Simulation summary

Formula	Symmetry	Method	Remark	E_f [eV/atom]
MnRuCoSn	F-43m, no. 216	PBEsol	-	0.0
K2LiRhH6	Fm-3m	PBEsol	-	-0.4
Ba5Ta3NbO15	P3m1	MACE-MPA-0 (machine-learned potential)	-	-3.1
TiSiGe	Fdd2, no. 43	PET-OMat-S (machine-learned potential)	-	-0.5
MgHg2Te3	Cc, no. 9	r2SCAN+D3(BJ)	-	-0.4
BaSr5Ti4O14	Cmmm, no. 65	SevenNet-0 (machine-learned potential)	-	-3.1
Ba3LiZn2Cd3Ga6	C2, no. 5	PBEsol	-	-0.3
HfSiC2	P6_3mc, no. 186	r2SCAN	doubtful	-0.2